The (101) surface of defect stannite zinc thiogallate (4.6-Å-thick slab) was studied in GGA-PBEsol, where its EA equals 4.20 eV.

Within DFT-LDA, a 2D form of MoSeTe in P6$_{3}$mc, no. 186 (3 layers thick) is found to have a calculated smallest valence-to-conduction band gap at the same k-point of 0.204 eV.